DFT results

According to HISS, an Au_{Mg} center in MgO (Fm-3m) (net spin 2 μB at charge +1 and 1 μB at charge 0) (remark: the spin is unsure; such values missed their lab check) has a vertical emission energy if radiative (electron capture at charge +1) of 3.39 eV, a vertical photoionization energy (electron release from charge 0) of 6.24 eV, a vertical emission energy if radiative (hole capture at charge 0) of 1.57 eV and a vertical photoionization energy (hole release from charge +1) of 4.42 eV.